DFT results

With ωB97X-D3(BJ), we obtain for gaseous NbF5(NHMe2) (name: (dimethylamine)pentafluoroniobium) a largest F–Nb–N bond angle of 176 degrees.